DFT results

- gas-phase dissociative ionization e⁻ + PMe2(SMe) → PMe2 + SMe⁺ + 2 e⁻: CCSD(T)//ωB97X-D3(BJ) (remark: not checked against measurements) thermodynamic energy threshold E_thr at 0 K 12.07 eV
- Gd-doped polar orthorhombic Hf0.5Zr0.5O2 (Pca2₁) with Gd on 6.25% of cation sites and charge-compensating vacancies on 1.56% of O sites, 0 GPa, one Hf15Zr15Gd2O63 quasirandom supercell, spatially uniform +P to −P switching, tetragonal pathway: r²SCAN (remark: the same calculation in r2SCAN+rVV10 missed its lab check; the tetragonal structure is distorted; real films switch at far lower fields) intrinsic switching field from the maximum slope of the energy path, forward 11.8 MV/cm, intrinsic E_c from the steepest slope of the path (backward) 7.9 MV/cm
- SiH3 on the (110) surface of molybdenum precovered with 1.7 (CH3)3CN species per nm², 1.75 nm² of surface per periodic cell: rev-vdW-DF2 (remark: an adsorbed state may be short-lived) net Bader charge of the adsorbate -0.55 e, change in surface work function after adsorption 0.01 eV, highest adsorbate normal-mode frequency (harmonic approximation) 2094 cm-1
- germanium (Ge), substitutional nitrogen (N_Ge), at the measured lattice, charge 0, spin 1/2, about C3v symmetry, nucleus: N with 4 Ge at 2.10 to 2.13 Å, part of the defect, 2.12 Å from the atom with the most spin: r2SCAN on HSE06 geometries (remark: probably depends on the cell's size; sensitive to the k-mesh; in a test radical the isotropic part was over 25% off the all-electron value) isotropic ¹⁴N hfcc 175 MHz, dipolar hyperfine coupling T of ¹⁴N (A∥ = A_iso + 2T) 0.53 MHz